DFT results

* O diffusion along the coincidence interface of Rh(111) with Ta-terminated WC-type TaN(0001), matched at 16:13 surface cells, rotated by 13.9°, TaN strained by 1.5% and 1.5%: GGA-PBEsol (remark: the same calculation in r2SCAN missed its lab check; an idealized interface) activation energy for diffusion along [$\bar{1}$01] (including any defect formation energy) 2.32 eV, activation energy for diffusion along [1$\bar{2}$1] (including any defect formation energy) 2.32 eV, minimum activation energy over directions, referenced to bulk diffusion 0.83 eV, Q$_{gb}$,min − Q$_{bulk}$ + E$_{seg}$ -2.81 eV
* product complex of the gas-phase reaction Al(CH3CH(CH3)O)(CH3)2 + Si(OH)(CH3)(OSiH3)2 → Al(OSi(CH3)(OSiH3)2)(CH3)2 + CH3CH(CH3)OH, singlet; second reactant: a molecular model of a silanol beside a methyl; surface modeled: a low-k organosilicate: ωB97X-D3(BJ) distance between the Al and O atoms whose bond is broken in the reaction 1.95 Å, MBO(Al–O) for the bond broken during the reaction 0.50, distance between the H and O atoms whose bond is broken in the reaction 2.56 Å, MBO(H–O) for the bond broken during the reaction 0.00, Al-O bond distance (bond that forms during the reaction) 1.76 Å, Mayer bond index of the Al-O bond that the reaction creates 0.92